Calculated properties

| formula | space group | case | method | remark | m_e* [m_0] |
|---|---|---|---|---|---|
| BaNi2As2O8 | R-3, No. 148 | lattice fixed to that of BaNi2P2O8 | DFT-PBEsol | doubtful | 4.78 |